With rev-vdW-DF2 with HSE06 band edges, we obtain for Cd on Mg's site in MgZn3Se4 in P-43m (an ordered alloy, with the pure elements as reservoirs) (remark: not checked against measurements) a formation energy with Fermi level in mid gap of 1.43 eV and a most stable charge with Fermi level in mid gap of 0.00 e. With r2SCAN+rVV10 with HSE06 band edges, we obtain for Ta_Al in Al2 As1 Sb1 in P4̄m2 (chemically ordered alloy, elemental reservoirs (Δμ_i = 0 for all species)) (remark: not checked against measurements) a formation energy with Fermi level in mid gap of 2.77 eV and a most stable charge with Fermi level in mid gap of 1 e.